We ran r²SCAN on PtCd [P4/mmm] and found that its formation enthalpy is -0.40 eV/atom.